reaction Ir(MeCp)(cod)* → Ir(MeCp)* + cod* on Ir(111) precovered with 7.4 O per nm², 1.61 nm² cell, cod: 1,5-cyclooctadiene
functional: optB88-vdW//rev-vdW-DF2
remark: the same calculation in rev-vdW-DF2 missed its lab check on clean surfaces' barriers; includes a transfer of charge that depends on the cell, and is probably overstated; DFT didn't follow the whole path
E_a from the adsorbed reactant: 1.77 eV

corundum (Al2O3), N-on-O substitution paired with a Ge-on-Al substitution, charge -1, spin 1/2, about C1 symmetry
functional: PBEsol on HSE06 geometries
remark: this charge is never the stable one
spin population summed over all Al atoms: 0.04 electrons
spin population summed over all Ge atoms: 0.39 electrons
spin population summed over all N atoms: 0.10 electrons
spin population summed over all O atoms: 0.47 electrons

hexagonal Ti (P63/mmc, No. 194), interstitial B atom at a prismatic edge dislocation with b = 1/3⟨11-20⟩, Burgers vector 1/3⟨11-20⟩, line along [0001], glide plane (1-100), one defect per 9.2 Å of line
functional: RPBE on PBEsol geometries
remark: the same calculation in r2SCAN missed its lab check in other metals
binding energy to the dislocation (positive = attractive): 0.18 eV

cubic Y2O3 (Ia-3, No. 206), Si-on-Y substitution paired with an Al-on-Y substitution, charge 0, spin 1/2, on the Y site with 6 O at a mean 2.28 Å and the Y site with 6 O at a mean 2.28 Å, about C1 symmetry, nucleus: Si with 4 O at 1.66 to 1.69 Å, part of the defect, 3.81 Å from the atom with the most spin
functional: PBEsol on HSE06 geometries
remark: this charge is never the stable one
spin-up minus spin-down electron count in the atom's Voronoi cell: 0.005 electrons